Calculated properties

rev-vdW-DF2 run on monoclinic ZrTi2Se6 in C2/m finished: V/N = 24 Å^3/atom